PtCoNiCu3 [Cm] | DFT-PBEsol | energy of formation: 0.0 eV/atom
TaRu3Al2 (110) [P4/mmm], 4.3 Å film | hybrid DFT (HSE06) | density of states within about 0.2 eV of the Fermi level: 0.715 states/eV per atom
FeMn2Co3Pt4 [Amm2] | DFT (r2SCAN) | net moment: 1.8 μB/atom
CaHfV2O8 (100) [I-4m2], 10.5 Å film | DFT-PBEsol | surface energy: 0.5 J/m2
MoRhP (010) [Pnma], 3.9 Å film | r2SCAN+rVV10 | density of states within about 0.2 eV of the Fermi level: 1.134 states/eV per atom
SiO2 [I-42d], Fe substituting for Si, 6.25% Fe | optPBE-vdW | net spin moment of the cell: 3.999 μB | largest spin moment on one atom: 3.083 μB
WIrCo2, (010) thin film, about 9 Å thick ({10-10} on the underlying hexagonal axes), with Ru for the outermost Ir | hybrid DFT (HSE06) | calculated band gap: 0.0 eV
L12 ZrAl3 [Pm-3m], neutral Zr antisite on the Al site, 32-atom cell | hybrid DFT (HSE06) | density of states within about 0.4 eV of the Fermi level: 0.338 states/eV per atom
ordered Mg0.75Zn0.125Hg0.125Se0.75Te0.25 [Cm] | DFT-PBEsol | volume: 27 Å³/atom
AgCu7 [P2/m], substitutional Cd on the Cu site (site 5 of 5), 1 in 28 | hybrid DFT (HSE06) (remark: doubtful: it includes the strain energy of another functional's geometry) | substitution energy: 0.0 eV
MnCoNi2 (100) [I4/mmm], 3.5 Å film | N12 | net moment: 1.7 μB/atom
NbAu4 [I4/mmm], (101) surface, 8.6 Å film | DFT-PBEsol | density of states within about 0.2 eV of the Fermi level: 0.516 states/eV per atom
Sc4FeCo3 [I4/mmm] | DFT (r2SCAN) | energy of formation: -0.2 eV/atom
ilmenite-type ZnGeO3 [R-3], Co substituting for Zn, 1 in 8 | DFT (r2SCAN) | lattice constant a: 4.966 Å | lattice constant c: 13.85 Å | mean distance from the doped site to its 3 nearest neighbours: 2.015 Å | change in volume per atom: -0.040 %
Ta2VRu5 [Pbam], (100) surface, 10.7 Å film | DFT-PBEsol | density of states within about 0.2 eV of the Fermi level: 0.779 states/eV per atom
Cr3WMo2C6 [P3m1], neutral vacant Mo site (site 1 of 2), 48-atom cell, from the pure elements | DFT (r2SCAN) | defect formation energy: 5.6 eV
VRuAg2 (101) [P4/nmm], 8.6 Å film | DFT (r2SCAN) | surface energy: 1.9 J/m2
ScPd2In7 (100) [I4/mmm], 6.8 Å film | DFT-PBEsol | surface energy: 0.9 J/m2
ordered Hf0.5Zr0.25Ti0.25S2 [Pm], 2D sheet, 2 layers | vdW-DF2 | electron affinity: 5.7 eV
SrMgPt2Sn (100) [I-4m2], 6.5 Å film | r2SCAN+D3(BJ)+SOC | work function: 3.6 eV
Pd9GaSn2 [I4mm], neutral Ga-on-Sn antisite (site 2 of 2), 24-atom cell | DFT (LDA) | density of states within about 0.4 eV of the Fermi level: 0.380 states/eV per atom
Zr2TaSe6 [R-3] | rev-vdW-DF2 | density of states within about 0.4 eV of the Fermi level: 0.392 states/eV per atom
Ta4Nb3W [P4/mmm], neutral vacant W site, 32-atom cell, from the pure elements | DFT-PBEsol | defect formation energy: 3.1 eV
KO3Br [R3m], (11-20) surface, 5.9 Å film | HSE06@PBE | electron affinity: 1.6 eV
WRuO4 [Cmmm], neutral vacant O site (next to 2 Ru and 1 W), 24-atom cell | optB88-vdW | density of states within about 0.4 eV of the Fermi level: 0.498 states/eV per atom
LaCu10In [Pmmm], neutral vacant Cu site (site 5 of 5), 24-atom cell | optPBE-vdW | density of states within about 0.4 eV of the Fermi level: 0.418 states/eV per atom
AgCuF6 [R-3], (10-10) surface, 4.5 Å film | optPBE-vdW | ionization energy: 9.1 eV
MgTi2O4 [Cmcm] | DFT (r2SCAN) | bulk modulus: 208 GPa
Sc6AsP2Sb3 [C2/m], neutral vacant Sb site (site 1 of 2), 36-atom cell | DFT-PBEsol | density of states within about 0.4 eV of the Fermi level: 0.369 states/eV per atom
Ru4Ir4Co, (100) thin film, about 8 Å thick (on the ordered crystal's own axes), with Pt for the outermost Ir | hybrid DFT (HSE06) | calculated band gap: 0.0 eV
Rh2WO6 (001) [P42/mnm], 18.0 Å film | r2SCAN+SOC | electron affinity: 4.2 eV
CuPtSb (110) [F-43m], 8.6 Å film | DFT (r2SCAN) | surface energy: 0.9 J/m2